4H-SiC, defect pair of substitutional F on the C site and substitutional Be on the Si site (F_C–Be_Si), 4H polytype, charge 0, spin 1/2, on the hexagonal site of Si and the quasi-cubic site of C, about C1 symmetry, nucleus: Si with 3 C at 1.83 to 1.85 Å and 1 F at 1.85 Å, 3.45 Å from the atom with the most spin by DFT-HSE06 (remark: this charge is never the stable one) -> net spin on the atom (in its Voronoi cell) 0.036 electrons, net s spin on the atom (in its PAW sphere) 0.001 electrons, net p spin on the atom (in its PAW sphere) 0.015 electrons
diamond cubic Si [Fd-3m], Zn on Si's site next to interstitial Li, charge 0, spin 1/2, about C1 symmetry, nucleus: Si with 3 Si at 2.33 to 2.37 Å, 1 Zn at 2.45 Å and 1 Li at 2.65 Å, 3.85 Å from the atom with the most spin by DFT-HSE06 (remark: probably depends on the cell's size) -> net spin on the atom (in its Voronoi cell) 0.102 electrons, net s spin on the atom (in its PAW sphere) 0.005 electrons, net p spin on the atom (in its PAW sphere) 0.043 electrons, net d spin on the atom (in its PAW sphere) 0.001 electrons